Calculated properties

SiMe3(NMe2) adsorbed on fluorinated monoclinic ZrO2(001), with 7.5 bridging F per nm², coverage 0.93 per nm², intact / r²SCAN+rVV10 / closest bonding distance of adsorbate N to surface Zr 2.54 angstrom / largest Si-N bond length change, adsorbed minus free molecule 0.097 angstrom / largest C-N bond length change, adsorbed minus free molecule 0.040 angstrom / largest Si-C bond length change, adsorbed minus free molecule -0.013 angstrom